Relaxed structures from a DFT study of SiH3SiH2 adsorbed on Si-terminated Mo3Si(110) precovered with 14.8 Si per nm²

They can include metastable forms and reference structures, such as a clean host or a free molecule. Learned potentials proposed many of the starting structures, and made any amorphous part.

A slab (H5Mo48Si46), relaxed in rev-vdW-DF2 with the first 32 atoms held:
99
Lattice="11.9807 0 0 -3.9936 11.2955 0 0 0 27.5" pbc="T T F"
Si 5.99 0 6
Si 9.984 1.412 6
Si 1.997 2.824 6
Si 5.99 4.236 6
Si -1.997 5.648 6
Si 1.997 7.06 6
Si 5.99 8.472 6
Si -1.997 9.884 6
Mo 0.499 0.706 6.865
Mo 3.494 0.706 6.865
Mo -0.499 3.53 6.865
Mo 8.486 3.53 6.865
Mo 4.493 6.354 6.865
Mo 7.488 6.354 6.865
Mo 0.499 9.178 6.865
Mo 3.494 9.178 6.865
Mo 7.987 0.706 7.729
Mo 5.99 2.118 7.729
Mo 3.994 3.53 7.729
Mo 1.997 4.942 7.729
Mo 0 6.354 7.729
Mo -1.997 7.766 7.729
Mo 7.987 9.178 7.729
Mo 5.99 10.589 7.729
Mo 1.498 2.118 8.594
Mo 10.483 2.118 8.594
Mo 6.489 4.942 8.594
Mo 9.485 4.942 8.594
Mo 2.496 7.766 8.594
Mo 5.491 7.766 8.594
Mo -1.498 10.589 8.594
Mo 1.498 10.589 8.594
Si -0.001 0.008 9.439
Si -0.001 4.235 9.434
Si 4.008 5.648 9.444
Si -0.001 8.487 9.432
Si 3.991 9.881 9.444
Si 3.999 1.399 9.459
Si 7.989 2.826 9.465
Si 7.979 7.055 9.467
Mo 9.433 0.661 10.298
Mo 6.508 0.755 10.331
Mo 5.467 3.479 10.303
Mo 2.532 3.566 10.331
Mo 1.481 6.298 10.322
Mo -1.479 6.408 10.304
Mo -2.538 9.115 10.32
Mo 6.533 9.22 10.292
Mo 2.002 0.712 11.111
Mo 9.996 3.535 11.141
Mo 3.978 7.764 11.142
Mo 1.995 9.166 11.116
Mo 0.026 2.121 11.154
Mo 7.999 4.945 11.166
Mo 6.003 6.363 11.196
Mo 0.008 10.585 11.239
Mo 0.367 4.811 12.106
Mo 3.623 5.089 12.124
Mo -0.37 7.852 12.091
Mo 4.364 10.466 12.138
Mo 7.571 10.707 12.117
Mo 4.375 2.026 12.194
Mo 7.612 2.205 12.205
Mo 8.418 7.681 12.301
Si 9.988 1.295 12.667
Si 5.992 4.11 12.702
Si -1.961 5.753 12.734
Si 5.977 8.613 12.659
Si -2.109 9.809 12.702
Si 6.074 0.132 12.786
Si 2.068 3.018 12.798
Si 1.948 6.889 12.789
Si 0.884 1.073 13.591
Si 2.927 8.919 13.619
Si 3.16 0.35 13.657
Si -1.062 3.333 13.7
Si 5.028 6.596 13.729
Si 0.626 9.62 13.734
Si 7.353 5.96 13.839
Si 8.578 3.908 13.851
Si 4.264 3.725 14.312
Si -0.073 6.264 14.259
Si 8.494 0.481 14.389
Si 7.474 9.366 14.396
Si -1.42 8.283 14.458
Si 5.234 1.559 14.672
Si 0.935 4.101 14.746
Si 11.002 0.389 14.844
Si 3.062 5.748 14.794
Si 4.907 9.409 14.805
Si 7.413 2.355 15.183
Si 8.49 7.486 15.311
H -2.455 10.703 16.574
Si 4.447 0.713 16.742
H 1.461 1.833 16.849
H 1.07 10.645 16.869
Si 2.163 0.579 17.261
H 5.122 1.609 17.742
H 2.009 0.402 18.739

A slab (H5Mo48Si46), relaxed in rev-vdW-DF2 with the first 32 atoms held:
99
Lattice="11.9807 0 0 -3.9936 11.2955 0 0 0 27.5" pbc="T T F"
Si 5.99 0 6
Si 9.984 1.412 6
Si 1.997 2.824 6
Si 5.99 4.236 6
Si -1.997 5.648 6
Si 1.997 7.06 6
Si 5.99 8.472 6
Si -1.997 9.884 6
Mo 0.499 0.706 6.865
Mo 3.494 0.706 6.865
Mo -0.499 3.53 6.865
Mo 8.486 3.53 6.865
Mo 4.493 6.354 6.865
Mo 7.488 6.354 6.865
Mo 0.499 9.178 6.865
Mo 3.494 9.178 6.865
Mo 7.987 0.706 7.729
Mo 5.99 2.118 7.729
Mo 3.994 3.53 7.729
Mo 1.997 4.942 7.729
Mo 0 6.354 7.729
Mo -1.997 7.766 7.729
Mo 7.987 9.178 7.729
Mo 5.99 10.589 7.729
Mo 1.498 2.118 8.594
Mo 10.483 2.118 8.594
Mo 6.489 4.942 8.594
Mo 9.485 4.942 8.594
Mo 2.496 7.766 8.594
Mo 5.491 7.766 8.594
Mo -1.498 10.589 8.594
Mo 1.498 10.589 8.594
Si 0.002 0.008 9.445
Si 7.998 2.833 9.45
Si 0 4.232 9.444
Si 4.006 5.648 9.433
Si -0.007 8.491 9.441
Si 3.99 1.398 9.455
Si 7.982 7.063 9.459
Si 3.988 9.881 9.45
Mo 6.52 0.749 10.309
Mo 9.432 0.653 10.297
Mo 5.475 3.481 10.297
Mo 2.529 3.57 10.319
Mo 1.492 6.315 10.326
Mo -1.472 6.402 10.306
Mo -2.532 9.122 10.33
Mo 6.53 9.23 10.287
Mo 1.987 0.7 11.127
Mo 3.975 7.778 11.134
Mo 1.989 9.168 11.121
Mo 0.003 2.116 11.18
Mo 9.979 3.541 11.16
Mo 7.989 4.966 11.177
Mo 5.988 6.368 11.188
Mo 0.004 10.597 11.251
Mo 4.362 2.022 12.13
Mo 7.572 2.222 12.144
Mo 0.408 4.825 12.097
Mo 3.632 5.102 12.104
Mo -0.363 7.858 12.102
Mo 7.606 10.672 12.133
Mo 8.387 7.638 12.234
Mo 4.404 10.47 12.209
Si 6.016 8.589 12.648
Si 6.098 0.155 12.748
Si 9.96 1.244 12.667
Si 5.978 4.095 12.714
Si 2.1 3.02 12.786
Si -1.918 5.794 12.756
Si 1.985 6.893 12.811
Si -2.076 9.727 12.758
Si 0.791 1.127 13.618
Si -0.894 3.198 13.637
Si 2.919 8.944 13.623
Si 3.071 0.396 13.675
Si 8.771 3.849 13.677
Si 0.681 9.659 13.733
Si 7.383 5.857 13.798
Si 5.074 6.537 13.76
Si 4.259 3.555 14.279
Si -0.02 6.287 14.253
Si 7.631 9.177 14.366
Si 8.892 0.247 14.584
Si -1.128 8.381 14.633
Si 5.089 1.266 14.671
Si 0.987 4.124 14.748
Si 7.42 2.066 14.817
Si 3.151 5.597 14.807
Si 4.97 9.094 14.8
Si 11.28 0.084 15.08
Si 8.712 7.292 15.149
H 6.731 4.573 16.683
H -1.661 4.887 16.664
Si 7.538 3.317 16.815
H 10.58 2.548 17.278
Si 9.743 3.773 17.478
H 6.872 2.444 17.839
H 9.789 4.156 18.923

A slab (H5Mo48Si46), relaxed in rev-vdW-DF2 with the first 32 atoms held:
99
Lattice="11.9807 0 0 -3.9936 11.2955 0 0 0 27.5" pbc="T T F"
Si 5.99 0 6
Si 9.984 1.412 6
Si 1.997 2.824 6
Si 5.99 4.236 6
Si -1.997 5.648 6
Si 1.997 7.06 6
Si 5.99 8.472 6
Si -1.997 9.884 6
Mo 0.499 0.706 6.865
Mo 3.494 0.706 6.865
Mo -0.499 3.53 6.865
Mo 8.486 3.53 6.865
Mo 4.493 6.354 6.865
Mo 7.488 6.354 6.865
Mo 0.499 9.178 6.865
Mo 3.494 9.178 6.865
Mo 7.987 0.706 7.729
Mo 5.99 2.118 7.729
Mo 3.994 3.53 7.729
Mo 1.997 4.942 7.729
Mo 0 6.354 7.729
Mo -1.997 7.766 7.729
Mo 7.987 9.178 7.729
Mo 5.99 10.589 7.729
Mo 1.498 2.118 8.594
Mo 10.483 2.118 8.594
Mo 6.489 4.942 8.594
Mo 9.485 4.942 8.594
Mo 2.496 7.766 8.594
Mo 5.491 7.766 8.594
Mo -1.498 10.589 8.594
Mo 1.498 10.589 8.594
Si 0 0.004 9.444
Si 3.983 1.403 9.45
Si -0.002 4.227 9.445
Si 7.994 7.04 9.44
Si 3.981 9.884 9.434
Si 7.99 2.838 9.455
Si 3.999 5.651 9.45
Si 0.005 8.469 9.459
Mo 9.452 0.666 10.32
Mo 6.505 0.754 10.298
Mo 5.46 3.487 10.309
Mo 2.548 3.583 10.297
Mo 1.457 6.302 10.287
Mo -1.461 6.41 10.33
Mo -2.521 9.129 10.306
Mo 6.495 9.217 10.326
Mo 9.994 3.535 11.127
Mo 5.998 6.364 11.121
Mo 4.012 7.753 11.133
Mo 2.003 0.694 11.161
Mo -0.002 2.12 11.18
Mo 1.999 9.163 11.188
Mo -0.001 10.564 11.177
Mo 7.983 4.934 11.253
Mo 4.41 2.013 12.145
Mo 7.618 2.213 12.13
Mo 0.383 4.859 12.13
Mo 8.35 7.674 12.1
Mo 4.355 10.429 12.105
Mo 7.579 10.707 12.096
Mo 3.584 5.06 12.208
Mo -0.402 7.891 12.241
Si 1.973 6.942 12.647
Si 6.003 0.14 12.715
Si 2.021 2.992 12.667
Si 5.884 4.082 12.748
Si 9.88 1.216 12.786
Si -1.916 5.799 12.753
Si 6.002 8.637 12.812
Si -2.077 9.74 12.754
Si 0.893 1.04 13.636
Si -0.792 3.112 13.618
Si 5.071 6.585 13.624
Si 3.207 0.388 13.678
Si 8.909 3.841 13.678
Si 7.312 5.875 13.736
Si 2.907 8.998 13.761
Si 0.596 9.675 13.802
Si 7.724 0.681 14.279
Si 8.009 9.246 14.252
Si 0.364 6.35 14.369
Si 3.091 3.987 14.585
Si 9.133 7.157 14.619
Si 10.994 0.112 14.748
Si 6.89 2.969 14.671
Si 4.561 2.168 14.82
Si 3.019 6.433 14.801
Si 4.835 9.931 14.806
Si 0.704 4.146 15.083
Si -0.711 8.232 15.166
H -2.324 10.64 16.655
H 1.27 10.959 16.683
Si 4.45 0.914 16.817
H 1.411 1.677 17.291
Si 2.247 0.449 17.479
H 5.112 1.791 17.841
H 2.202 0.053 18.92

A slab (H5Mo48Si46), relaxed in rev-vdW-DF2 with the first 32 atoms held:
99
Lattice="11.9807 0 0 -3.9936 11.2955 0 0 0 27.5" pbc="T T F"
Si 5.99 0 6
Si 9.984 1.412 6
Si 1.997 2.824 6
Si 5.99 4.236 6
Si -1.997 5.648 6
Si 1.997 7.06 6
Si 5.99 8.472 6
Si -1.997 9.884 6
Mo 0.499 0.706 6.865
Mo 3.494 0.706 6.865
Mo -0.499 3.53 6.865
Mo 8.486 3.53 6.865
Mo 4.493 6.354 6.865
Mo 7.488 6.354 6.865
Mo 0.499 9.178 6.865
Mo 3.494 9.178 6.865
Mo 7.987 0.706 7.729
Mo 5.99 2.118 7.729
Mo 3.994 3.53 7.729
Mo 1.997 4.942 7.729
Mo 0 6.354 7.729
Mo -1.997 7.766 7.729
Mo 7.987 9.178 7.729
Mo 5.99 10.589 7.729
Mo 1.498 2.118 8.594
Mo 10.483 2.118 8.594
Mo 6.489 4.942 8.594
Mo 9.485 4.942 8.594
Mo 2.496 7.766 8.594
Mo 5.491 7.766 8.594
Mo -1.498 10.589 8.594
Mo 1.498 10.589 8.594
Si 0.006 0.003 9.45
Si 4.001 1.392 9.443
Si -0.011 4.236 9.432
Si 3.993 5.651 9.444
Si 3.991 9.875 9.445
Si 7.991 2.82 9.457
Si 7.977 7.051 9.452
Si 0.004 8.486 9.456
Mo 9.444 0.653 10.286
Mo 6.523 0.759 10.331
Mo 5.464 3.482 10.305
Mo 2.505 3.568 10.326
Mo 1.468 6.317 10.32
Mo -1.48 6.403 10.297
Mo -2.526 9.133 10.312
Mo 6.541 9.23 10.297
Mo 2.005 0.715 11.121
Mo 0.019 2.107 11.136
Mo 2.006 9.184 11.13
Mo 9.986 3.517 11.184
Mo 7.985 4.918 11.178
Mo 5.993 6.341 11.16
Mo 3.99 7.768 11.179
Mo -0.005 10.58 11.254
Mo 4.357 2.026 12.108
Mo 0.367 4.786 12.096
Mo 3.59 5.062 12.101
Mo 8.4 7.662 12.148
Mo -0.368 7.857 12.133
Mo 4.371 10.507 12.132
Mo 7.592 2.245 12.222
Mo 7.577 10.709 12.2
Si 9.956 1.291 12.647
Si -1.978 5.79 12.712
Si 6.008 8.641 12.668
Si 6.066 0.165 12.767
Si 2.018 2.994 12.809
Si 5.92 4.084 12.753
Si 1.901 6.858 12.797
Si -2.105 9.727 12.752
Si 1.062 0.95 13.617
Si 4.899 6.68 13.644
Si 3.189 8.759 13.617
Si 3.294 0.229 13.725
Si -1.062 3.334 13.743
Si 7.209 6.024 13.672
Si 0.91 9.492 13.679
Si 8.612 4.021 13.788
Si 4.049 3.601 14.262
Si -0.252 6.32 14.275
Si 8.331 0.71 14.362
Si 7.113 9.63 14.566
Si 5.091 1.473 14.661
Si -1.111 8.597 14.675
Si 11 0.782 14.802
Si 0.869 4.273 14.78
Si 3.037 5.743 14.776
Si 8.551 7.793 14.842
Si 7.24 2.605 15.115
Si 4.715 9.793 15.05
H 9.986 3.986 16.705
H 6.826 5.999 16.888
Si 8.173 6.657 16.886
Si 9.832 5.159 17.614
H -0.842 5.872 17.733
H 8.125 7.776 17.888
H 9.425 4.668 18.968

A slab (H5Mo48Si46), relaxed in rev-vdW-DF2 with the first 32 atoms held:
99
Lattice="11.9807 0 0 -3.9936 11.2955 0 0 0 27.5" pbc="T T F"
Si 5.99 0 6
Si 9.984 1.412 6
Si 1.997 2.824 6
Si 5.99 4.236 6
Si -1.997 5.648 6
Si 1.997 7.06 6
Si 5.99 8.472 6
Si -1.997 9.884 6
Mo 0.499 0.706 6.865
Mo 3.494 0.706 6.865
Mo -0.499 3.53 6.865
Mo 8.486 3.53 6.865
Mo 4.493 6.354 6.865
Mo 7.488 6.354 6.865
Mo 0.499 9.178 6.865
Mo 3.494 9.178 6.865
Mo 7.987 0.706 7.729
Mo 5.99 2.118 7.729
Mo 3.994 3.53 7.729
Mo 1.997 4.942 7.729
Mo 0 6.354 7.729
Mo -1.997 7.766 7.729
Mo 7.987 9.178 7.729
Mo 5.99 10.589 7.729
Mo 1.498 2.118 8.594
Mo 10.483 2.118 8.594
Mo 6.489 4.942 8.594
Mo 9.485 4.942 8.594
Mo 2.496 7.766 8.594
Mo 5.491 7.766 8.594
Mo -1.498 10.589 8.594
Mo 1.498 10.589 8.594
Si -0.003 0.006 9.437
Si 0 4.237 9.432
Si 4.008 5.649 9.443
Si -0.001 8.487 9.434
Si 3.992 9.883 9.446
Si 4 1.398 9.457
Si 7.989 2.825 9.466
Si 7.977 7.053 9.468
Mo 9.434 0.664 10.304
Mo 6.509 0.754 10.332
Mo 5.467 3.476 10.3
Mo 2.532 3.568 10.328
Mo 1.48 6.298 10.324
Mo -1.479 6.408 10.306
Mo -2.541 9.113 10.317
Mo 6.534 9.222 10.293
Mo 2.001 0.709 11.102
Mo 0.03 2.119 11.146
Mo 10.001 3.533 11.141
Mo 3.981 7.766 11.141
Mo 1.996 9.166 11.117
Mo 8.002 4.94 11.168
Mo 6.004 6.361 11.201
Mo 0.007 10.585 11.244
Mo 0.365 4.81 12.11
Mo 3.619 5.092 12.119
Mo -0.37 7.85 12.095
Mo 4.363 10.467 12.141
Mo 7.569 10.715 12.121
Mo 4.371 2.027 12.188
Mo 7.616 2.2 12.222
Mo 8.424 7.675 12.308
Si 9.998 1.309 12.677
Si 5.994 4.107 12.692
Si -1.962 5.745 12.735
Si 5.985 8.617 12.658
Si -2.115 9.806 12.695
Si 6.074 0.143 12.794
Si 2.064 3.014 12.79
Si 1.952 6.895 12.788
Si 3.15 0.345 13.641
Si 0.89 1.072 13.597
Si 2.915 8.935 13.622
Si -1.109 3.373 13.711
Si 5.013 6.614 13.732
Si 0.613 9.633 13.746
Si 7.333 5.97 13.843
Si 8.522 3.906 13.897
Si 4.287 3.743 14.297
Si -0.05 6.265 14.266
Si 8.518 0.479 14.392
Si -1.439 8.262 14.445
Si 7.486 9.376 14.403
Si 5.139 1.535 14.701
Si 0.929 4.075 14.742
Si 3.056 5.739 14.791
Si 4.914 9.391 14.792
Si 11.024 0.389 14.874
Si 7.346 2.306 15.164
Si 8.48 7.484 15.321
H 2.631 0.626 16.655
Si 4.075 1.014 16.763
H 0.834 11.134 17.315
H 3.192 3.876 17.773
H 5.607 3.579 17.872
Si 4.288 2.922 18.121
H 4.188 2.571 19.57

A slab (Mo48Si44), relaxed in rev-vdW-DF2 with the first 32 atoms held:
92
Lattice="11.9807 0 0 -3.9936 11.2955 0 0 0 27.5" pbc="T T F"
Si 5.99 0 6
Si 9.984 1.412 6
Si 1.997 2.824 6
Si 5.99 4.236 6
Si -1.997 5.648 6
Si 1.997 7.06 6
Si 5.99 8.472 6
Si -1.997 9.884 6
Mo 0.499 0.706 6.865
Mo 3.494 0.706 6.865
Mo -0.499 3.53 6.865
Mo 8.486 3.53 6.865
Mo 4.493 6.354 6.865
Mo 7.488 6.354 6.865
Mo 0.499 9.178 6.865
Mo 3.494 9.178 6.865
Mo 7.987 0.706 7.729
Mo 5.99 2.118 7.729
Mo 3.994 3.53 7.729
Mo 1.997 4.942 7.729
Mo 0 6.354 7.729
Mo -1.997 7.766 7.729
Mo 7.987 9.178 7.729
Mo 5.99 10.589 7.729
Mo 1.498 2.118 8.594
Mo 10.483 2.118 8.594
Mo 6.489 4.942 8.594
Mo 9.485 4.942 8.594
Mo 2.496 7.766 8.594
Mo 5.491 7.766 8.594
Mo -1.498 10.589 8.594
Mo 1.498 10.589 8.594
Si -0.001 0.002 9.439
Si 3.997 1.393 9.431
Si -0.01 4.236 9.438
Si 4.003 5.648 9.438
Si -0.003 8.49 9.432
Si 3.995 9.881 9.439
Si 7.993 2.827 9.47
Si 7.981 7.057 9.469
Mo 9.431 0.662 10.3
Mo 6.525 0.767 10.33
Mo 5.479 3.482 10.305
Mo 2.516 3.579 10.327
Mo 1.477 6.305 10.327
Mo -1.485 6.402 10.305
Mo -2.531 9.116 10.33
Mo 6.544 9.221 10.3
Mo 1.992 0.73 11.097
Mo 0.005 2.119 11.133
Mo 3.987 7.764 11.135
Mo 2.001 9.155 11.098
Mo 9.966 3.519 11.181
Mo 7.987 4.942 11.179
Mo 6.009 6.365 11.179
Mo 0 10.59 11.259
Mo 4.353 2.036 12.088
Mo 0.376 4.789 12.11
Mo 3.617 5.091 12.11
Mo -0.359 7.845 12.092
Mo 4.39 10.458 12.13
Mo 7.591 10.723 12.131
Mo 7.535 2.184 12.329
Mo 8.438 7.703 12.33
Si 6.08 0.033 12.711
Si 9.981 1.281 12.665
Si 5.949 4.131 12.736
Si -1.959 5.752 12.735
Si 5.992 8.603 12.665
Si -2.085 9.854 12.71
Si 2.048 2.985 12.795
Si 1.943 6.896 12.794
Si 1.043 0.962 13.625
Si 2.96 8.913 13.623
Si -1.042 3.301 13.706
Si 5.036 6.579 13.7
Si 0.64 9.553 13.748
Si 3.365 0.325 13.754
Si 8.612 3.923 13.836
Si 7.363 5.962 13.834
Si 4.088 3.629 14.265
Si -0.112 6.247 14.266
Si 8.525 0.493 14.428
Si 5.519 1.657 14.405
Si -1.529 8.23 14.403
Si 7.442 9.397 14.428
Si 11.054 0.461 14.816
Si 0.935 4.126 14.766
Si 3.058 5.765 14.761
Si 4.919 9.436 14.821
Si 7.54 2.393 15.357
Si 8.431 7.497 15.354
